Calculated properties

With DFT (LDA), we obtain for tetragonal SnSi9 (space group #82) (same cell size and shape as GeSi9) a hole conductivity effective mass (directional harmonic mean) of 0.223 mₑ.